Calculated properties

compound & symmetry & system & theory & remark & result \\
\hline
tetragonal Co$_{2}$CaGe$_{2}$ & No. 139 & dilute solid solution of phosphorus & r2SCAN meta-GGA & it replaces Ge; with a chemical potential of -0.48 eV for the replaced atom & ΔH$_{sol}$ (elemental solute reference) -1.69 eV \\
ω-zirconium & No. 191 & dilute solid solution of iridium & r2SCAN meta-GGA & it replaces Zr & ΔH$_{sol}$ (elemental solute reference) -1.01 eV; dissolution enthalpy under solute-saturated conditions 1.29 eV; volume change of the host lattice -6.9 Å³ per solute atom \\
rock-salt scandium monosulfide & No. 225 & dilute solid solution of phosphorus & r2SCAN meta-GGA & it replaces S; with a chemical potential of -4.1 eV for the replaced atom & ΔH$_{sol}$ (elemental solute reference) -3.63 eV \\
Cu & Fm-3m & dilute Al solute & r2SCAN meta-GGA & it replaces Cu & ΔH$_{sol}$ (elemental solute reference) -0.72 eV; dissolution enthalpy under solute-saturated conditions 0.10 eV; volume change of the host lattice 2.3 Å³ per solute atom; binding energy E$_{b}$ of the most strongly bound adjacent solute–vacancy pair 0.06 eV \\
beta-calcium & - & dilute solid solution of copper & r2SCAN meta-GGA & it replaces Ca & ΔH$_{sol}$ (elemental solute reference) 0.95 eV; dissolution enthalpy under solute-saturated conditions 1.20 eV; volume change of the host lattice -44.5 Å³ per solute atom \\
monoclinic V$_{3}$Se$_{4}$ & No. 12 & dilute solid solution of aluminum & r2SCAN meta-GGA & it replaces V; with a chemical potential of -1.92 eV for the replaced atom & ΔH$_{sol}$ (elemental solute reference) -1.55 eV \\
Fe3C-type Pd$_{3}$Si & - & dilute solid solution of phosphorus & r2SCAN meta-GGA & it replaces Si; with a chemical potential of -2.33 eV for the replaced atom & ΔH$_{sol}$ (elemental solute reference) -1.95 eV \\
hexagonal Nb$_{5}$N$_{6}$ & No. 193 & dilute solid solution of rhodium & r2SCAN meta-GGA & it replaces Nb; with a chemical potential of -1.92 eV for the replaced atom & ΔH$_{sol}$ (elemental solute reference) 1.66 eV \\
L12 scandium trialuminide & No. 221 & dilute solid solution of barium & r2SCAN meta-GGA & it replaces Sc; with a chemical potential of -1.92 eV for the replaced atom & ΔH$_{sol}$ (elemental solute reference) 1.89 eV \\
TiSb2 & I4/mcm & dilute Ca solute & r2SCAN meta-GGA & it replaces Ti; with a chemical potential of -1.25 eV for the replaced atom & ΔH$_{sol}$ (elemental solute reference) -0.64 eV \\
monoclinic ordered TiGe$_{0.75}$Si$_{0.25}$ & No. 11 & dilute B dopant on a Si site & r2SCAN meta-GGA & with a chemical potential of -0.27 eV for the replaced atom & ΔH$_{sol}$ (elemental solute reference) 0.41 eV \\
CsCl-type ruthenium monosilicide & - & dilute solid solution of manganese & r2SCAN meta-GGA & it replaces Si; with a chemical potential of -1.3 eV for the replaced atom & ΔH$_{sol}$ (elemental solute reference) -1.26 eV \\
trigonal Mo$_{2}$C (dimolybdenum carbide) & No. 162 & dilute B dopant on a C site & r2SCAN meta-GGA & with a chemical potential of -0.34 eV for the replaced atom & ΔH$_{sol}$ (elemental solute reference) -0.52 eV \\
hexagonal Co$_{7}$W & No. 187 & dilute solid solution of aluminum & r2SCAN meta-GGA & it replaces W; with a chemical potential of 0.0 eV for the replaced atom & ΔH$_{sol}$ (elemental solute reference) -1.45 eV \\
monoclinic Ni$_{4}$B$_{3}$ & No. 15 & dilute La dopant on a Ni site & r2SCAN meta-GGA & with a chemical potential of -0.48 eV for the replaced atom & ΔH$_{sol}$ (elemental solute reference) 2.46 eV \\
Ta2Ge & Pnma & dilute Si solute & r2SCAN meta-GGA & it replaces Ge; with a chemical potential of -0.87 eV for the replaced atom & ΔH$_{sol}$ (elemental solute reference) -1.47 eV \\
hexagonal ZnCaGe & No. 194 & dilute solid solution of chromium & r2SCAN meta-GGA & it replaces Zn; with a chemical potential of -0.36 eV for the replaced atom & ΔH$_{sol}$ (elemental solute reference) 0.76 eV \\
rutile-type ruthenium dioxide & - & dilute solid solution of silver & r2SCAN meta-GGA & it replaces Ru; with a chemical potential of -1.38 eV for the replaced atom & ΔH$_{sol}$ (elemental solute reference) 1.72 eV \\
B2 GaCo & - & dilute solid solution of barium & r2SCAN meta-GGA & it replaces Ga; with a chemical potential of -0.38 eV for the replaced atom & ΔH$_{sol}$ (elemental solute reference) 5.73 eV \\
tetragonal Hf$_{3}$Te$_{2}$ & No. 139 & dilute solid solution of copper & r²SCAN+rVV10 & it replaces Hf; with a chemical potential of -0.29 eV for the replaced atom & ΔH$_{sol}$ (elemental solute reference) 1.22 eV \\
orthorhombic Al$_{10}$Fe$_{2}$Y & No. 63 & dilute solid solution of tin & r2SCAN meta-GGA & it replaces Al; with a chemical potential of -0.11 eV for the replaced atom & ΔH$_{sol}$ (elemental solute reference) 0.72 eV \\
tetragonal Nb$_{4}$N$_{5}$ & No. 87 & dilute O dopant on a N site & r2SCAN meta-GGA & with a chemical potential of -0.08 eV for the replaced atom & ΔH$_{sol}$ (elemental solute reference) -2.10 eV \\
In & I4/mmm & dilute Ni solute & r2SCAN meta-GGA & it replaces In & ΔH$_{sol}$ (elemental solute reference) 0.97 eV; dissolution enthalpy under solute-saturated conditions 1.58 eV; volume change of the host lattice -20.5 Å³ per solute atom \\
cubic RhHf & No. 221 & dilute solid solution of strontium & r2SCAN meta-GGA & it replaces Hf; with a chemical potential of -0.45 eV for the replaced atom & ΔH$_{sol}$ (elemental solute reference) 1.07 eV \\